Calculated properties

Within HISS+SOC, the Ga3Al2PAs4 (0 1 0) surface (Cm, monoclinic) (4.0-Å-thick slab) is found to have a theoretical direct gap Eg,dir of 2.745 eV.
Within HSE06 hybrid DFT, BeZnS2 (Cm) is found to have a theoretical direct gap Eg,dir of 4.445 eV and a hole effective mass (harmonic mean over directions) of 0.486 m₀.